Computed values

Y6Ag4AlGa (I4/mmm)
functional: rev-vdW-DF2
remark: doubtful: it includes the strain energy of another functional's geometry
energy of mixing ΔE_mix (reference states: Y3Ag2Al and Y3Ag2Ga, both in space group P4/mmm): 3.102 meV/atom